Simulation summary

c-silicon, Se_Si center, charge +1, spin 1/2, about Td symmetry, nucleus: Se with 4 Si at 2.51 to 2.54 Å, part of the defect, 2.51 Å from the atom with the most spin by DD-PBE0 on HSE06 geometries (remark: the isotropic part lacks core polarization) => A_iso(⁷⁷Se) 1653 MHz, ⁷⁷Se anisotropic HFCC A_dip (A∥ = A_iso + 2A_dip) 0.00 MHz